| compound | space group | case | theory | result |
|---|---|---|---|---|
| TeS2 | R-3m | +2.4% uniaxial strain along [11-20] | r2SCAN+D3(BJ) | E_strained − E_unstrained 3.733 meV atom⁻¹; uniaxial normal stress (compression negative) 2.007 GPa |
| trigonal SnZrHfSe6 | P312, no. 149 | -1.5% (0001) biaxial strain | vdW-DF-C09 | E_strained − E_unstrained 4.464 meV atom⁻¹; mean in-plane stress σ∥ (positive = tensile) -2.010 GPa |
| tetragonal Al3P2As | I-4m2, no. 119 | +1.5% (001) biaxial strain, out-of-plane dimension fixed | r2SCAN | E_strained − E_unstrained 5.620 meV atom⁻¹; mean in-plane stress σ∥ (positive = tensile) 2.751 GPa |
| cubic BNbO4 | F-43m, no. 216 | -1% (001) biaxial strain | SevenNet-0 (machine-learned potential) | E_strained − E_unstrained 1.210 meV atom⁻¹; mean in-plane stress σ∥ (positive = tensile) -1.039 GPa |
| Sc2GaN3 | Immm | +2.4% biaxial strain in the (001) plane, other dimensions held | CHGNet 0.3.0 (machine-learned potential) | E_strained − E_unstrained 15.03 meV atom⁻¹; mean in-plane stress σ∥ (positive = tensile) 8.805 GPa |
| hexagonal GaBNAs | P-6m2, no. 187 | -3% (0001) biaxial strain, out-of-plane dimension fixed | rev-vdW-DF2 | E_strained − E_unstrained 50.54 meV atom⁻¹; mean in-plane stress σ∥ (positive = tensile) -17.88 GPa |
| wurtzite ZnO | P63mc | -1% uniaxial strain along [1-100] | r2SCAN+D3(BJ) | E_strained − E_unstrained 0.420 meV atom⁻¹; uniaxial normal stress (compression negative) -1.134 GPa |
| orthorhombic SnGe5 | Imm2, no. 44 | +1.5% (010) biaxial strain | PET-MAD-S 1.6 (machine-learned potential) | E_strained − E_unstrained 3.701 meV atom⁻¹; mean in-plane stress σ∥ (positive = tensile) 1.613 GPa |
| rhombohedral germanium telluride | - | +5.4% [11-20]/[1-100] shear strain | AM05 | E_strained − E_unstrained 9.805 meV atom⁻¹; τ_shear 2.090 GPa |
| trigonal Cd3Mg3Se2Te4 | P3m1, no. 156 | +1% (0001) biaxial strain | r2SCAN | E_strained − E_unstrained 1.437 meV atom⁻¹; mean in-plane stress σ∥ (positive = tensile) 0.711 GPa |
| tetragonal PdTa2 | P4/nmm, no. 129 | +1.5% [001]/[100] shear strain | PET-OMAD-S (machine-learned potential) | E_strained − E_unstrained 0.975 meV atom⁻¹; τ_shear 1.224 GPa |
| tetragonal Cu2SrTe2 | I4/mmm, no. 139 | +2.4% strain along the [100] axis, no transverse cell relaxation | BLYP | E_strained − E_unstrained 3.779 meV atom⁻¹; uniaxial normal stress (compression negative) 1.839 GPa |